Simulation summary

tetragonal Ti2PdZn (I4/mmm)
functional: PBEsol
elastic constant C13: 130.6 GPa
elastic constant C33: 210.5 GPa
elastic constant C44: 84.65 GPa
Drude plasma energy (mean over directions): 5.825 eV
Drude plasma energy (in the basal plane): 6.081 eV
Drude plasma energy (along c): 5.275 eV